Simulation summary

compound & case & theory & remark & mean reaction energy (from zero up to this coverage) [eV] \\
\hline
initially clean Al(110) after adsorption of 8.9 S atoms per nm² & reaction H2S(g) → S(surface) + H2(g), 0.90 nm² cell & RPBE//r2SCAN+rVV10 & r2SCAN+rVV10 missed its lab check; a rebuilt layer, which a real surface needn't reach & -1.37 \\